DFT results

crystal	space group	system	method	remark	result
Sc3SeS2(001)	Immm	film thickness 5.6 Å	r2SCAN	-	average nearest-neighbor distance 2.597 Å; film thickness measured between the outermost atomic centers 3.785 Å; minimum distance between any two atoms 2.543 Å
Au3Sb2(11-20)	P-3m1	film thickness 9.9 Å	PBEsol	-	average nearest-neighbor distance 2.689 Å; film thickness measured between the outermost atomic centers 7.883 Å; minimum distance between any two atoms 2.625 Å
SnCo3Ta2	-	slab cut parallel to the (10-10) plane, about 13 Å thick, orientation given in the ordered crystal's axes, with iron in place of the outermost cobalt	PBEsol	doubtful	average nearest-neighbor distance 2.457 Å; distance between the outermost atomic planes 12.05 Å; substituent–host NN distance in the slab 2.531 Å
LaSrO4(010)	Cm	film thickness 4.1 Å	r2SCAN	-	average nearest-neighbor distance 1.947 Å; film thickness measured between the outermost atomic centers 2.130 Å; minimum distance between any two atoms 1.360 Å
Bi2PdRuHf2(010)	I-42d	film thickness 4.5 Å	PBEsol	-	average nearest-neighbor distance 2.597 Å; film thickness measured between the outermost atomic centers 3.095 Å; minimum distance between any two atoms 2.397 Å
Fe4Pt3Ni	P4/mmm	(110) surface, 3.8 Å film	PBEsol	-	average nearest-neighbor distance 2.474 Å; film thickness measured between the outermost atomic centers 1.886 Å; minimum distance between any two atoms 2.337 Å
In4AgRh5(101)	P4/mmm	film thickness 9.4 Å	r2SCAN	-	average nearest-neighbor distance 2.677 Å; film thickness measured between the outermost atomic centers 8.591 Å; minimum distance between any two atoms 2.589 Å
NiNbZrSi2(001)	C2/m	film thickness 8.2 Å	r2SCAN	-	average nearest-neighbor distance 2.425 Å; film thickness measured between the outermost atomic centers 6.257 Å; minimum distance between any two atoms 2.237 Å